Relaxed structures from a DFT study of an extra F atom in amorphous Ta2N

They can include metastable forms, forms that only their symmetry keeps from distorting, and reference structures, such as a clean host or a free molecule. Many lattices were held, and may come from another functional. Learned potentials proposed many of the starting structures, and made any amorphous part.

A cell of the glass with one added F atom (1 F, 36 N and 72 Ta atoms), relaxed in r2SCAN:
109
Lattice="11.782 -0.0307 0.1631 -0.0304 11.4613 0.0412 0.1618 0.0413 11.2557" pbc="T T T"
Ta 4.827 3.188 0.199
Ta 1.935 2.347 0.324
Ta 5.509 0.278 0.406
Ta 10.704 2.243 0.38
Ta 1.954 6.994 0.379
Ta 3.448 9.41 0.533
Ta 0.342 4.621 0.688
Ta 6.382 8.979 0.783
Ta 9.312 9.445 0.905
Ta 7.581 2.48 1.029
N 6.212 6.64 0.963
Ta 10.904 7.251 1.402
Ta 0.67 11.274 1.56
N 5.591 1.973 1.693
Ta 3.039 4.744 1.711
Ta 9.44 4.696 1.926
N 6.316 10.565 2.147
Ta 9.169 0.522 2.215
Ta 3.39 0.834 2.214
Ta 4.446 7.277 2.176
N 11.068 1.347 2.295
N 2.842 2.789 2.311
Ta 7.802 7.038 2.277
N 2.494 10.404 2.359
N 2.487 6.59 2.521
N 9.573 8.264 2.647
Ta 5.767 5.03 2.696
N 11.206 4.11 2.84
Ta 1.757 8.532 2.789
Ta 0.841 2.705 2.886
Ta 0.591 5.847 3.215
Ta 6.212 0.892 3.312
Ta 4.617 9.881 3.258
Ta 7.758 9.762 3.461
Ta 10.946 9.479 3.614
N 8.787 5.197 3.804
Ta 7.594 3.429 4.071
N 9.483 10.863 4.084
Ta 3.592 3.197 4.222
Ta 11.133 0.798 4.325
N 5.602 3.344 4.292
Ta 9.932 6.917 4.334
N 7.892 7.719 4.4
Ta 1.622 10.708 4.363
Ta 3.154 6.195 4.487
Ta 5.824 7.657 4.591
Ta 10.283 3.9 4.783
Ta 3.978 0.569 5.019
Ta 8.495 0.93 5.141
N 0.089 2.546 5.139
N 11.412 5.754 5.338
N 10.47 8.585 5.494
Ta 7.865 5.816 5.604
Ta 1.125 4.325 5.804
Ta 0.666 7.751 5.758
N 3.264 4.516 5.89
Ta 5.37 4.925 5.854
Ta 3.43 8.988 5.904
N 4.417 7.008 5.992
Ta 6.212 10.438 6.005
Ta 1.546 1.381 6.213
Ta 5.934 1.948 6.163
N 2.548 10.949 6.304
Ta 8.436 8.46 6.421
N 8.335 10.557 6.417
Ta 10.504 10.475 6.502
Ta 8.101 3.394 6.963
Ta 10.704 2.21 7.149
Ta 10.492 5.563 7.281
Ta 3.075 6.096 7.41
N 2.028 8.132 7.402
N 11.831 0.359 7.484
Ta 3.549 3.049 7.472
Ta 5.778 7.62 7.533
N 4.823 9.48 7.637
Ta 4.041 11.457 7.736
N 6.191 0.323 7.824
Ta 1.252 10.177 7.767
Ta 8.304 0.545 7.867
N 7.645 8.228 8.309
Ta 8.049 6.153 8.487
Ta 5.539 4.901 8.691
Ta 0.402 4.229 8.788
Ta 0.705 7.232 8.814
N 7.375 4.044 9.002
Ta 6.175 2.037 9.137
Ta 3.318 8.731 9.123
Ta 9.467 8.841 9.242
N 11.105 2.471 9.284
F 2.061 2.679 9.381
N 4.472 3.304 9.386
Ta 11.285 0.386 9.452
Ta 9.07 2.894 9.495
Ta 6.194 10.252 9.463
Ta 2.877 4.789 9.934
Ta 2.671 11.408 10.132
N 0.896 5.741 10.257
Ta 10.096 5.851 10.307
N 5.183 8.623 10.305
N 10.859 7.726 10.427
Ta 8.568 0.234 10.605
N 7.964 9.592 10.615
N 10.403 10.354 10.56
Ta 4.868 6.628 10.714
Ta 0.521 9.303 10.684
N 0.716 0.955 10.921
Ta 7.307 5.005 11.051
N 3.849 1.337 11.283
N 9.218 3.938 11.315

A cell of the glass with one added F atom (1 F, 36 N and 72 Ta atoms), relaxed in r2SCAN:
109
Lattice="11.782 -0.0307 0.1631 -0.0304 11.4613 0.0412 0.1618 0.0413 11.2557" pbc="T T T"
Ta 4.794 3.191 0.13
N 9.004 3.946 0.153
Ta 1.856 2.386 0.317
Ta 5.429 0.301 0.409
Ta 1.896 6.982 0.406
Ta 10.599 2.294 0.49
Ta 3.431 9.396 0.575
Ta 0.303 4.641 0.672
Ta 6.396 9.032 0.786
Ta 9.429 9.545 0.839
N 6.171 6.669 0.97
Ta 7.548 2.542 1.112
Ta 10.864 7.263 1.539
Ta 0.576 11.197 1.452
N 5.541 1.974 1.691
Ta 3.028 4.716 1.703
Ta 9.389 4.765 2.017
Ta 9.162 0.517 2.176
Ta 3.301 0.797 2.199
Ta 4.423 7.287 2.179
N 6.314 10.612 2.157
N 11.066 1.305 2.333
N 2.777 2.775 2.339
Ta 7.752 7.096 2.283
N 2.427 10.385 2.42
N 2.459 6.565 2.518
Ta 5.745 5.01 2.713
N 9.489 8.365 2.657
N 11.137 4.087 2.843
Ta 1.685 8.505 2.774
Ta 0.798 2.718 2.885
Ta 0.543 5.825 3.212
Ta 4.595 9.885 3.271
Ta 6.129 0.92 3.352
Ta 7.749 9.756 3.434
Ta 10.889 9.472 3.71
N 8.747 5.184 3.918
N 9.403 10.9 4.032
Ta 7.56 3.422 4.129
Ta 3.564 3.163 4.24
Ta 11.092 0.725 4.335
N 5.571 3.301 4.33
Ta 9.873 6.923 4.387
N 7.853 7.699 4.421
Ta 1.594 10.606 4.428
Ta 3.126 6.201 4.475
Ta 5.792 7.667 4.606
Ta 10.24 3.873 4.844
Ta 3.957 0.562 5.106
Ta 8.487 0.93 5.201
N 11.812 2.51 5.186
N 11.369 5.775 5.341
N 10.428 8.597 5.592
Ta 1.062 4.372 5.741
Ta 7.815 5.823 5.698
Ta 0.713 7.699 5.712
N 3.199 4.516 5.881
Ta 5.312 4.896 5.856
N 4.382 6.984 5.976
Ta 3.487 9.026 5.972
Ta 6.236 10.481 6.003
Ta 1.404 1.318 6.079
Ta 5.927 1.956 6.258
Ta 8.372 8.499 6.433
N 2.584 10.994 6.424
N 8.384 10.587 6.458
Ta 10.526 10.414 6.772
Ta 8.096 3.415 7.053
Ta 10.806 2.144 7.172
Ta 10.481 5.559 7.33
N 1.199 2.942 7.363
Ta 3.02 6.11 7.392
N 1.992 8.049 7.412
Ta 3.383 3.126 7.544
Ta 5.752 7.551 7.525
N 0.148 0.41 7.567
N 4.839 9.478 7.729
Ta 1.305 10.063 7.793
N 6.239 0.323 7.878
Ta 8.357 0.61 7.941
Ta 4.148 11.431 7.895
N 7.526 8.344 8.382
F 2.791 1.354 8.645
Ta 5.555 4.823 8.637
Ta 8.037 6.225 8.592
N 11.311 9.34 8.685
Ta 0.43 4.148 8.813
Ta 0.55 7.244 8.809
N 7.468 4.104 9.054
Ta 3.273 8.638 9.174
Ta 6.445 2.157 9.319
Ta 9.416 8.832 9.284
N 4.344 3.313 9.359
Ta 6.345 10.111 9.363
Ta 9.356 3.02 9.462
Ta 11.137 0.175 9.652
Ta 2.851 4.868 9.934
N 0.795 5.783 10.247
Ta 2.54 11.368 10.319
Ta 10.013 5.908 10.421
N 5.162 8.671 10.386
Ta 8.429 0.356 10.666
Ta 4.854 6.622 10.682
N 10.705 7.829 10.719
Ta 0.555 9.232 10.706
N 8.038 9.712 10.697
N 0.634 1.118 10.831
Ta 7.273 5.014 11.083
N 3.776 1.376 11.301

A cell of the glass after its guest was taken out (36 N and 72 Ta atoms), relaxed in r2SCAN:
108
Lattice="11.782 -0.0307 0.1631 -0.0304 11.4613 0.0412 0.1618 0.0413 11.2557" pbc="T T T"
N 3.639 1.366 0.066
Ta 4.803 3.223 0.212
N 9.002 3.935 0.156
Ta 1.859 2.399 0.27
Ta 1.915 7 0.395
Ta 5.462 0.301 0.458
Ta 10.6 2.29 0.464
Ta 3.447 9.431 0.523
Ta 0.306 4.649 0.693
Ta 6.4 8.996 0.782
Ta 9.402 9.526 0.806
N 6.184 6.676 0.98
Ta 7.548 2.539 1.107
Ta 0.571 11.217 1.411
Ta 10.891 7.271 1.542
N 5.548 1.99 1.742
Ta 3.021 4.741 1.723
Ta 9.397 4.751 2.019
N 6.323 10.592 2.147
Ta 9.164 0.504 2.161
Ta 3.322 0.835 2.217
Ta 4.425 7.296 2.198
N 11.061 1.308 2.322
N 2.792 2.799 2.342
Ta 7.782 7.095 2.276
N 2.427 10.417 2.336
N 2.468 6.591 2.538
N 9.505 8.37 2.647
Ta 5.745 5.025 2.736
Ta 1.699 8.528 2.737
Ta 0.808 2.699 2.871
N 11.158 4.086 2.861
Ta 0.564 5.827 3.229
Ta 4.6 9.883 3.254
Ta 6.166 0.898 3.352
Ta 7.761 9.749 3.428
Ta 10.91 9.47 3.695
N 8.775 5.153 3.926
N 9.421 10.892 4.032
Ta 7.562 3.422 4.131
Ta 11.106 0.736 4.336
Ta 3.561 3.194 4.26
N 5.566 3.337 4.356
Ta 9.888 6.907 4.387
N 7.87 7.687 4.412
Ta 1.597 10.658 4.353
Ta 3.131 6.187 4.505
Ta 5.808 7.655 4.619
Ta 10.261 3.858 4.865
Ta 3.945 0.565 5.039
N 0.07 2.504 5.064
Ta 8.494 0.92 5.194
N 11.387 5.763 5.354
N 10.446 8.584 5.579
Ta 7.831 5.805 5.691
Ta 0.712 7.693 5.708
Ta 1.067 4.326 5.776
N 3.199 4.494 5.938
Ta 5.304 4.91 5.905
Ta 3.47 9.001 5.925
N 4.396 6.988 6.012
Ta 6.216 10.451 6.028
Ta 1.446 1.269 6.194
Ta 5.923 1.954 6.221
N 2.548 10.928 6.307
Ta 8.393 8.465 6.437
N 8.339 10.557 6.451
Ta 10.496 10.394 6.777
Ta 8.072 3.386 7.053
Ta 10.783 2.154 7.187
Ta 10.494 5.54 7.33
N 1.19 2.904 7.425
Ta 3.016 6.099 7.422
N 1.981 8.08 7.393
Ta 3.365 3.038 7.63
Ta 5.765 7.584 7.563
Ta 4.078 0.04 7.736
N 11.853 0.347 7.713
N 4.831 9.496 7.66
Ta 1.318 10.137 7.82
N 6.186 0.359 7.867
Ta 8.303 0.599 7.909
N 7.586 8.263 8.349
Ta 8.056 6.168 8.562
Ta 5.526 4.872 8.701
N 11.32 9.355 8.71
Ta 0.557 7.263 8.816
Ta 0.444 4.128 8.853
N 7.411 4.072 9.059
Ta 3.298 8.673 9.121
Ta 6.239 2.121 9.238
Ta 9.41 8.821 9.289
N 4.375 3.311 9.42
Ta 9.285 3.016 9.47
Ta 6.174 10.25 9.462
Ta 11.156 0.103 9.678
Ta 2.843 4.851 9.96
Ta 2.681 11.478 10.174
N 0.785 5.794 10.261
N 5.178 8.639 10.321
Ta 10.032 5.9 10.435
Ta 8.457 0.362 10.64
Ta 4.853 6.637 10.723
Ta 0.609 9.237 10.702
N 7.974 9.744 10.652
N 0.644 1.121 10.795
N 10.702 7.856 10.754
Ta 7.284 5.031 11.097

A cell of the glass with one added F atom (1 F, 36 N and 72 Ta atoms), relaxed in r2SCAN:
109
Lattice="11.5272 -0.1312 -0.1711 -0.134 11.6302 0.1434 -0.1839 0.1497 11.1985" pbc="T T T"
N 4.318 2.125 0.016
N 0.611 0.204 0.193
Ta 11.072 6.883 0.179
Ta 1.984 1.887 0.297
Ta 6.747 7.918 0.38
Ta 4.418 6.327 0.536
N 8.6 3.774 0.571
Ta 10.672 3.961 0.586
N 5.179 4.442 0.75
N 8.952 7.644 0.766
Ta 2.211 8.31 0.757
Ta 1.823 5.004 0.928
Ta 4.71 10.062 0.948
Ta 5.838 1.083 1.002
Ta 10.721 1.175 1.2
N 0.209 8.743 1.266
Ta 8.607 5.736 1.621
N 2.703 10.308 1.574
Ta 3.848 3.246 1.808
N 4.084 7.963 1.822
Ta 8.363 11.403 1.868
Ta 0.661 10.674 2.047
Ta 8.197 2.611 2.302
N 10.488 3.174 2.465
Ta 8.407 8.675 2.589
Ta 5.994 4.803 2.702
Ta 3.167 0.398 2.763
N 7.058 0.925 2.784
N 2.287 4.271 2.864
Ta 3.268 6.204 2.981
Ta 0.958 2.569 3.085
Ta 5.874 7.769 3.191
Ta 0.557 7.882 3.176
Ta 0.297 5.203 3.265
Ta 6.129 10.602 3.307
Ta 3.262 9.132 3.378
N 11.185 9.818 3.437
N 8.029 4.517 3.469
Ta 5.433 1.936 3.664
Ta 10.534 0.159 4.002
N 8.521 10.533 4.007
Ta 9.74 3.511 4.449
Ta 8.147 6.422 4.457
N 3.734 1.386 4.697
Ta 3.19 3.72 4.686
N 11.363 2.001 4.847
Ta 10.016 8.956 4.855
Ta 7.69 0.818 4.97
Ta 1.224 10.092 5.031
Ta 2.151 6.643 5.224
Ta 4.282 10.993 5.25
Ta 6.768 3.705 5.319
Ta 4.949 5.878 5.303
N 6.235 7.539 5.336
N 0.488 8.107 5.335
Ta 1.763 1.205 5.387
Ta 10.804 6.213 5.514
N 3.028 9.269 5.715
Ta 7.267 9.325 5.668
N 8.431 2.63 6.018
N 4.717 4.033 6.246
Ta 0.47 3.866 6.493
Ta 4.564 1.896 6.581
N 2.451 2.891 6.563
N 9.253 9.731 6.561
Ta 10.114 1.609 6.668
Ta 4.589 8.352 6.707
N 1.047 5.936 6.882
Ta 9.037 4.559 7.069
Ta 7.142 6.537 7.072
Ta 11.182 10.61 7.069
Ta 1.484 8.138 7.33
Ta 2.885 4.841 7.458
Ta 9.411 7.927 7.54
Ta 5.745 11.077 7.513
Ta 2.648 10.817 7.576
Ta 7.322 1.898 7.769
Ta 8.527 10.945 7.993
N 0.132 2.362 8.079
Ta 5.737 4.094 8.136
N 3.274 7.354 8.205
Ta 2.148 1.725 8.333
Ta 11.276 5.951 8.367
N 9.132 1.315 8.6
Ta 6.793 8.883 8.788
N 1.048 11.404 8.823
N 6.957 5.54 8.977
F 9.541 4.688 9.104
Ta 5.009 6.549 9.078
N 10.247 10.369 9.181
Ta 11.03 0.741 9.36
Ta 4.506 1.127 9.518
N 6.926 2.984 9.5
N 10.204 7.606 9.501
Ta 3.776 9.06 9.531
Ta 0.401 9.188 9.472
Ta 0.676 3.696 9.605
Ta 2.093 6.592 9.82
Ta 8.221 6.848 9.893
Ta 3.618 4.063 10.182
Ta 6.672 11.23 10.391
Ta 8.397 2.076 10.531
N 10.562 2.497 10.502
N 5.594 9.5 10.518
N 0.201 5.497 10.575
Ta 2.186 11.127 10.661
Ta 9.087 9.625 10.755
Ta 6.655 4.614 10.883
N 8.826 11.67 11.095

A cell of the glass with one added F atom (1 F, 36 N and 72 Ta atoms), relaxed in r2SCAN:
109
Lattice="11.5952 0.0112 0.1437 0.0127 11.5735 0.2392 0.1393 0.2396 11.2834" pbc="T T T"
Ta 4.705 2.883 0.234
N 1.6 6.541 0.321
Ta 6.41 5.447 0.502
Ta 11.177 7.332 0.522
Ta 3.704 10.219 0.541
Ta 0.791 10.344 0.616
Ta 6.396 9.913 0.738
N 6.475 1.756 0.858
Ta 9.422 9.773 0.951
Ta 3.366 5.497 1.138
N 9.296 7.578 1.262
Ta 2.393 1.237 1.361
Ta 0.946 3.874 1.47
N 10.773 5.113 1.545
N 5.122 4.367 1.72
Ta 8.044 0.539 1.758
Ta 1.863 7.735 1.944
Ta 8.621 5.373 2.037
Ta 7.413 7.782 1.986
Ta 4.97 0.688 2.16
Ta 9.936 2.968 2.286
Ta 4.51 7.892 2.313
N 7.922 9.874 2.45
Ta 6.747 3.047 2.549
Ta 11.459 0.521 2.804
Ta 3.799 3.307 3.027
Ta 11.486 9.145 3.143
Ta 2.731 10.374 3.164
Ta 5.847 5.59 3.428
Ta 10.997 5.931 3.493
Ta 6.016 9.871 3.523
N 8.247 2.096 3.567
N 6.347 7.646 3.736
Ta 2.159 5.516 3.883
N 0.867 7.368 3.863
N 9.86 7.979 3.903
N 5.544 3.793 4.232
N 4.164 9.066 4.207
Ta 9.079 9.954 4.209
Ta 2.42 1.233 4.331
Ta 6.892 0.542 4.41
Ta 0.275 3.211 4.47
N 2.366 3.358 4.497
Ta 9.64 1.227 4.736
Ta 8.614 4.025 4.675
Ta 8.259 6.921 4.753
Ta 2.26 8.353 5.02
N 0.446 5.184 5.1
N 2.438 10.624 5.303
Ta 0.407 10.807 5.297
Ta 5.203 7.71 5.466
Ta 5.43 2.322 5.567
Ta 10.989 7.993 5.678
Ta 4.484 10.963 5.824
N 10.254 2.923 5.886
N 8.408 11.348 5.854
N 3.671 1.291 6.016
F 3.236 4.991 6.089
Ta 7.107 9.738 6.426
N 7.233 3.123 6.487
Ta 10.35 5.351 6.47
Ta 2.616 3.084 6.591
Ta 6.75 5.253 6.664
Ta 1.576 6.045 6.81
N 5.082 9.193 7.034
Ta 11.54 1.515 7.11
N 5.148 6.469 7.256
Ta 9.781 10.734 7.312
Ta 7.253 0.724 7.372
Ta 9.045 7.989 7.569
Ta 0.937 9.018 7.575
Ta 9.039 3.14 7.699
N 0.272 11.022 7.746
N 9.441 1.114 7.769
Ta 3.592 7.814 7.896
Ta 4.123 1.189 8.035
N 1.864 1.837 8.107
Ta 6.487 7.823 8.279
Ta 0.46 3.748 8.417
Ta 6.265 3.07 8.485
N 1.487 7.232 8.545
N 2.723 9.624 8.504
N 10.146 4.741 8.613
Ta 11.046 6.718 8.864
Ta 4.788 10.225 8.921
Ta 8.115 5.385 9.073
Ta 4.966 5.515 9.21
Ta 1.86 11.395 9.153
Ta 7.802 10.046 9.447
N 4.661 2.155 9.716
Ta 10.782 9.596 9.745
Ta 9.305 0.834 9.8
Ta 1.951 5.627 9.88
N 3.652 7.037 9.868
Ta 2.555 2.711 9.989
N 6.408 4.308 10.202
Ta 6.229 0.831 10.285
Ta 2.258 8.566 10.332
N 0.758 3.714 10.607
N 3.569 4.518 10.554
Ta 8.661 7.631 10.568
Ta 5.343 7.937 10.747
N 1.821 0.842 10.75
Ta 10.521 4.764 10.864
N 10.843 11.338 11.009
Ta 8.091 3.177 11.086
N 8.541 5.383 11.152
N 8.078 11.335 11.273
Ta 11.424 1.781 11.393

A cell of the glass after its guest was taken out (36 N and 72 Ta atoms), relaxed in r2SCAN:
108
Lattice="11.5952 0.0112 0.1437 0.0127 11.5735 0.2392 0.1393 0.2396 11.2834" pbc="T T T"
Ta 4.714 2.885 0.23
N 1.588 6.47 0.362
Ta 6.406 5.446 0.486
Ta 11.186 7.319 0.522
Ta 3.692 10.228 0.54
Ta 0.789 10.334 0.613
Ta 6.392 9.905 0.73
N 6.475 1.753 0.857
Ta 9.429 9.77 0.95
Ta 3.392 5.496 1.124
N 9.297 7.582 1.248
Ta 2.381 1.25 1.392
Ta 0.954 3.915 1.471
N 10.765 5.122 1.554
N 5.134 4.364 1.722
Ta 8.045 0.54 1.753
Ta 1.864 7.741 1.942
Ta 8.613 5.372 2.03
Ta 7.417 7.788 1.983
Ta 4.965 0.7 2.182
Ta 9.952 2.978 2.286
Ta 4.504 7.898 2.299
N 7.921 9.878 2.446
Ta 6.76 3.05 2.542
Ta 11.458 0.507 2.805
Ta 3.804 3.327 3.036
Ta 11.49 9.146 3.149
Ta 2.731 10.381 3.179
Ta 5.846 5.597 3.412
Ta 10.968 5.942 3.512
Ta 6.003 9.882 3.519
N 8.26 2.092 3.557
N 6.334 7.651 3.725
N 0.884 7.357 3.853
N 9.869 7.967 3.906
Ta 2.173 5.502 3.97
N 5.574 3.808 4.237
N 4.157 9.063 4.199
Ta 9.079 9.946 4.202
Ta 6.906 0.549 4.407
Ta 2.439 1.28 4.376
Ta 0.312 3.226 4.488
N 2.443 3.43 4.595
Ta 9.658 1.223 4.725
Ta 8.617 4.026 4.659
Ta 8.249 6.933 4.746
Ta 2.26 8.341 5.027
N 0.406 5.215 5.112
N 2.447 10.642 5.31
Ta 0.416 10.805 5.302
Ta 5.169 7.674 5.449
Ta 5.415 2.344 5.561
Ta 10.999 7.995 5.681
Ta 4.487 10.982 5.836
N 8.415 11.347 5.847
N 10.262 2.916 5.878
N 3.68 1.33 6.033
Ta 7.098 9.744 6.424
N 7.237 3.084 6.484
Ta 10.297 5.346 6.473
Ta 6.731 5.224 6.637
Ta 2.657 3.237 6.659
Ta 1.542 5.949 6.791
N 5.083 9.19 7.015
Ta 11.547 1.516 7.109
N 5.132 6.456 7.228
Ta 9.784 10.731 7.306
Ta 7.251 0.728 7.37
Ta 9.049 7.988 7.561
Ta 0.951 9.014 7.574
Ta 9.028 3.131 7.696
N 9.447 1.108 7.768
N 0.279 11.022 7.751
Ta 3.592 7.816 7.88
Ta 4.117 1.187 8.04
N 1.863 1.88 8.111
Ta 6.482 7.811 8.25
Ta 0.428 3.729 8.439
Ta 6.239 3.063 8.471
N 1.513 7.21 8.529
N 2.724 9.625 8.511
N 10.126 4.733 8.62
Ta 11.06 6.705 8.841
Ta 4.789 10.22 8.914
Ta 8.097 5.382 9.059
Ta 4.946 5.496 9.163
Ta 1.863 11.404 9.156
Ta 7.802 10.034 9.441
N 4.656 2.141 9.728
Ta 10.785 9.594 9.734
Ta 9.303 0.834 9.799
Ta 1.956 5.618 9.872
N 3.648 7.023 9.861
Ta 2.552 2.699 10.012
N 6.397 4.31 10.186
Ta 6.228 0.825 10.288
Ta 2.246 8.541 10.319
N 3.564 4.508 10.548
N 0.748 3.703 10.614
Ta 8.669 7.627 10.556
Ta 5.337 7.931 10.729
N 1.837 0.83 10.77
Ta 10.517 4.773 10.863
N 10.845 11.335 11.005
Ta 8.088 3.176 11.071
N 8.536 5.379 11.139
N 8.076 11.325 11.262
Ta 11.42 1.776 11.405

A cell of the glass after its guest was taken out (36 N and 72 Ta atoms), relaxed in r2SCAN:
108
Lattice="11.5952 0.0112 0.1437 0.0127 11.5735 0.2392 0.1393 0.2396 11.2834" pbc="T T T"
Ta 4.717 2.864 0.221
Ta 6.444 5.434 0.449
N 1.534 6.36 0.365
Ta 11.17 7.291 0.529
Ta 3.598 10.3 0.478
Ta 0.765 10.267 0.621
Ta 6.358 9.934 0.756
N 6.501 1.76 0.889
Ta 3.506 5.63 0.884
Ta 9.43 9.805 0.963
N 9.286 7.608 1.246
Ta 1.048 4.109 1.421
Ta 2.32 1.247 1.454
N 10.75 5.124 1.527
N 5.082 4.417 1.685
Ta 8.024 0.527 1.856
Ta 1.857 7.697 1.94
Ta 8.63 5.384 2.019
Ta 7.4 7.822 1.971
Ta 4.963 0.657 2.064
Ta 9.928 2.96 2.26
Ta 4.518 7.999 2.313
N 7.918 9.902 2.497
Ta 6.667 3.093 2.566
Ta 11.359 0.394 2.782
Ta 3.718 3.362 2.984
Ta 11.477 9.095 3.161
Ta 2.683 10.332 3.158
Ta 5.845 5.623 3.358
N 8.201 2.127 3.534
Ta 10.991 5.905 3.491
Ta 6.07 10.057 3.622
N 6.388 7.657 3.732
Ta 2.164 5.528 3.899
N 0.863 7.338 3.882
N 9.839 7.985 3.92
N 5.348 3.764 4.236
N 4.215 9.112 4.19
Ta 9.059 9.986 4.275
Ta 0.413 3.171 4.354
Ta 2.4 1.165 4.456
Ta 6.784 0.862 4.603
Ta 8.644 3.996 4.649
Ta 9.624 1.224 4.694
N 2.598 3.402 4.688
Ta 8.283 6.917 4.764
Ta 2.308 8.292 5.027
N 0.454 5.13 5.079
N 2.379 10.518 5.33
Ta 0.354 10.739 5.299
Ta 5.26 7.712 5.425
Ta 4.282 4.96 5.62
Ta 11.012 7.938 5.683
N 10.36 2.842 5.804
Ta 4.348 10.867 5.873
N 8.352 11.44 5.862
N 3.727 1.216 5.998
Ta 7.052 9.836 6.433
N 7.365 2.923 6.493
Ta 10.374 5.296 6.463
Ta 2.596 3.023 6.716
Ta 6.903 5.121 6.658
Ta 1.567 5.846 6.811
Ta 11.604 1.454 7.064
N 5.186 6.341 7.134
N 5.082 9.139 7.052
Ta 9.758 10.726 7.307
Ta 7.342 0.732 7.454
Ta 9.028 7.961 7.528
Ta 0.993 8.965 7.557
Ta 9.138 3.101 7.674
N 9.533 1.091 7.793
N 0.253 10.944 7.794
Ta 3.597 7.697 7.864
Ta 4.202 1.134 7.988
N 1.854 1.719 8.177
Ta 6.505 7.74 8.194
Ta 6.272 3.031 8.435
Ta 0.405 3.648 8.49
N 1.553 7.152 8.519
N 2.752 9.542 8.52
N 10.162 4.739 8.62
Ta 11.086 6.705 8.839
Ta 4.804 10.159 8.924
Ta 8.147 5.326 9.063
Ta 4.987 5.454 9.146
Ta 1.89 11.32 9.189
Ta 7.819 10.012 9.437
N 4.678 2.095 9.713
Ta 10.79 9.579 9.711
Ta 9.303 0.828 9.828
Ta 1.965 5.545 9.848
Ta 2.578 2.604 10.005
N 3.678 6.938 9.967
N 6.443 4.263 10.167
Ta 6.253 0.824 10.307
Ta 2.278 8.461 10.326
N 3.593 4.436 10.454
N 0.802 3.681 10.635
Ta 8.683 7.613 10.551
Ta 5.409 7.947 10.716
N 1.947 0.712 10.82
Ta 10.529 4.743 10.835
N 10.859 11.338 10.976
Ta 8.113 3.15 11.121
N 8.566 5.378 11.139
N 8.068 11.311 11.294
Ta 11.445 1.754 11.432
